Calculated properties

crystal & space group & system & method & result \\
\hline
W4NbMoGe4Si8 & Amm2 & - & SevenNet-0 (machine-learned potential) & mean atomic volume 14.5 Å3/atom \\
ZnCu$_{2}$Y & Pnma & (100) facet, 3.4 Å film & HSE12+SOC & work function 3.65 eV \\
Cu$_{3}$Ir & P6$_{3}$/mmc & (10$\bar{1}$0) facet, 13.4 Å film & SevenNet-l3i5 (machine-learned potential) & surface energy γ 1.54 J/m^2 \\
AlIn$_{6}$Sb$_{7}$ & I$\bar{4}$m2 & - & B3LYP & theoretical largest eigenvalue gap in the neighborhood of the Fermi level 0.590 eV; theoretical E$_{LUMO}$ − E$_{HOMO}$ 0.590 eV \\